r2SCAN run on ordered BeTe0.25Se0.75 [P-43m], Be_i^0 center, 32-atom simulation cell, with respect to the elemental phases finished: defect formation energy = 4.04 eV
LDA run on zincblende Sn0.5Ge0.5, (110) facet, H-terminated 8.6 Å slab finished: excess energy per unit surface area vs. the bulk and free H2 molecules = 0.266 J m⁻²